crystal  case  functional  remark  result
OH-terminated α-cristobalite SiO$_2$(101) bearing 4.9 single Si–OH groups per square nanometer  C atom (in C13H17O4Zr; bonded to H, 2 C and Zr; C-C 1.41 to 1.42 Å, C-Zr 2.52 Å; one of 4 alike) of the adsorbed product of the step O-Zr(MeCp)2(OMe)* + O3 → O-Zr(MeCp)(OMe)(MeCpO3)* (earlier: Zr(MeCp)2Me(OMe) binds at O-H and loses Me as CH4), surface coverage 0.61 nm⁻²  PBEsol ΔSCF on r2SCAN+rVV10 geometries  its lab check passed, but had no case like this; the product may have lower forms  core-level C 1s binding energy (from the vacuum level of the adsorbate-free surface, calibrated to one measured line) 290.61 eV
amorphous InGaZnO$_4$ with a surface OH density of 6.9 nm⁻²  C atom (in C4H13N2OSn; bonded to 3 H and N; C-N 1.46 Å; one of 2 alike) of the adsorbed product of the step O-Sn(NMe2)3* + H2O → O-Sn(NMe2)2(OH)* + HNMe2 (earlier: Sn(NMe2)4 binds at O-H and loses NMe2 as HNMe2), surface coverage 0.86 nm⁻²  PBEsol ΔSCF on r2SCAN+rVV10 geometries  its lab check passed, but had no case like this; one small patch, and a learned potential made the glass; the surface is metastable, as it has a lower form; the product may have lower forms  core-level C 1s binding energy (from the vacuum level of the adsorbate-free surface, calibrated to one measured line) 289.67 eV
hydroxylated (0001) surface of hexagonal La$_2$O$_3$ with 10.0 OH groups per nm²  C atom (in C3H8AlO2; bonded to H, O and 2 C) of the adsorbed product of the step O-AlMe(OiPr)* + H2O → O-Al(OH)(OiPr)* + CH4 (earlier: AlMe2(OiPr) monomer binds at O-H and loses Me as CH4), surface coverage 0.83 nm⁻²  HSE06 ΔSCF on r2SCAN+rVV10 geometries  its lab check passed, but had no case like this; one of several forms of this termination; the surface is metastable, as it has a lower form; the product may have lower forms; a little less sure, as it converged slowly  core-level C 1s binding energy (from the vacuum level of the adsorbate-free surface, calibrated to one measured line) 290.53 eV
β-Si3N4(0001) with 6.0 OH and 6.0 NH per nm²  C atom (in C12H33HfN4; bonded to 2 H, N and C; one of 4 alike) of reacted Hf(NEtMe)4 (turned into C12H33HfN4 (with H from the slab, on O)), coverage 0.67 per nm²  HSE06 ΔSCF on r2SCAN+rVV10 geometries  its lab check passed, but had no case like this; the surface is metastable, as it has a lower form; other products may be lower  core-level C 1s binding energy (from the vacuum level of the adsorbate-free surface, calibrated to one measured line) 291.03 eV
surface-hydroxylated anatase TiO$_2$(001) (4.7 OH_t/nm²)  C atom (bonded to 3 H and C; C-C 1.48 Å) of intact adsorbed acetylacetone (enol), surface coverage 0.78 nm⁻²  HSE06 ΔSCF on r2SCAN+rVV10 geometries  the real surface's full reconstruction is left out  core-level C 1s binding energy (from the vacuum level of the adsorbate-free surface, calibrated to one measured line) 291.25 eV
hydroxylated monoclinic HfO2(-111), with 2.3 terminal OH and 2.3 bridging OH per nm²  C atom (bonded to 2 H, N and C; one of 8 alike) of intact adsorbed Hf(NEt2)4, coverage 0.57 per nm²  HSE06 ΔSCF on r2SCAN+rVV10 geometries  its lab check passed, but had no case like this; at best metastable, as a reacted form is lower  core-level C 1s binding energy (from the vacuum level of the adsorbate-free surface, calibrated to one measured line) 290.22 eV
hydroxylated wurtzite ZnO(0001), with 5.6 bridging OH per nm²  C atom (in C9H21O3Ti; bonded to H, O and 2 C; C-O 1.43 Å, C-C 1.52 Å) of the adsorbed product of the step O-H* + Ti(OiPr)4 → O-Ti(OiPr)3* + iPrOH, coverage 0.92 per nm²  r2SCAN ΔSCF on r2SCAN+rVV10 geometries  its lab check passed, but had no case like this; the slab has an unscreened polarization field; the slab's own field lowers the top's lines by roughly 0.2 eV against the substrate's; the product may have lower forms  core-level C 1s binding energy (from the vacuum level of the adsorbate-free surface, calibrated to one measured line) 289.43 eV
clean diamond(100)-(2×1) surface with symmetric dimers  C atom (in C5H7O2; bonded to O and 2 C, and to C of the surface) of reacted acetylacetone (enol) (split into C5H7O2 (on C) and H (on C)), surface coverage 0.99 nm⁻²  PBEsol ΔSCF on r2SCAN+rVV10 geometries  other products may be lower  core-level C 1s binding energy (from the vacuum level of the adsorbate-free surface, calibrated to one measured line) 291.98 eV; core-level C 1s binding-energy shift (relative to the substrate's own line) 0.92 eV
pristine W(110)  C atom (in C5H4; bonded to 2 C, and to 2 W of the surface) of the adsorbed product of the step C5H5* → C5H4* + H* (earlier: Cp is adsorbed alone), surface coverage 0.88 nm⁻²  PBEsol ΔSCF on r2SCAN+rVV10 geometries  its lab check passed, but had no case like this; the product may have lower forms  core-level C 1s binding energy (from the Fermi level, calibrated to one measured line) 284.23 eV
amorphous Ta$_2$O$_5$ with a surface OH density of 4.7 nm⁻²  C atom (in C6H17HfN2O; bonded to 3 H and N; one of 2 alike) of the adsorbed product of the step O-Hf(NEtMe)3* + H2O → O-Hf(NEtMe)2(OH)* + HNEtMe (earlier: Hf(NEtMe)4 binds at O-H and loses NEtMe as HNEtMe), surface coverage 0.79 nm⁻²  PBEsol ΔSCF on r2SCAN+rVV10 geometries  its lab check passed, but had no case like this; one small patch, and a learned potential made the glass; the surface is metastable, as it has a lower form; the product may have lower forms  core-level C 1s binding energy (from the vacuum level of the adsorbate-free surface, calibrated to one measured line) 290.02 eV
(OH + H)/Si(100)-(2×1) (one pair per dimer, all OH on one side of the row)  C atom (in C16H41HfN4; bonded to 3 H and C; one of 8 alike) of reacted Hf(NEt2)4 (turned into C16H41HfN4 (with H from the slab, on O)), surface coverage 0.42 nm⁻²  PBEsol ΔSCF on r2SCAN+rVV10 geometries  its lab check passed, but had no case like this; the surface is metastable, as it has a lower form; other products may be lower  core-level C 1s binding energy (from the vacuum level of the adsorbate-free surface, calibrated to one measured line) 289.58 eV
Si$_{0.5}$Ge$_{0.5}$(100) surface with OH bound to the Si atom and H to the Ge atom of each dimer, on alternating sides of the row  C atom (in C8H25HfN4; bonded to 3 H and N; C-N 1.46 Å; one of 2 alike) of reacted Hf(NMe2)4 (turned into C8H25HfN4 (with H from the slab, on O)), surface coverage 0.82 nm⁻²  r2SCAN ΔSCF on r2SCAN+rVV10 geometries  its lab check passed, but had no case like this; one random arrangement of the alloy; other products may be lower  core-level C 1s binding energy (from the vacuum level of the adsorbate-free surface, calibrated to one measured line) 289.59 eV